* lanthanum platinum phosphide La$_{2}$Pt$_{8}$P in Cm: r2SCAN lattice parameter a 5.441 angstrom, b 17.59 angstrom, c lattice constant 4.280 angstrom
* Cu2 Ga2 Se1 Te3 in C2: r2SCAN lattice parameter a 13.14 angstrom, b 5.937 angstrom, c lattice constant 5.927 angstrom
* stannite Cu$_{2}$ZnGeSe$_{4}$ in I$\bar{4}$2m, Rh$_{\mathrm{Ge}}$, 1 in 4: r2SCAN lattice parameter a 5.591 angstrom, c lattice constant 11.08 angstrom, mean dopant–neighbour distance over the 4 closest atoms 2.386 angstrom, per-atom volume change ΔV/V$_{0}$ -0.514 %
* intermetallic MnFeCo$_{2}$ in P4/mmm, Ru$_{\mathrm{Fe}}$, 1 in 8: r2SCAN lattice parameter a 4.039 angstrom, c lattice constant 2.852 angstrom, mean dopant–neighbour distance over the 8 closest atoms 2.488 angstrom, per-atom volume change ΔV/V$_{0}$ 1.309 %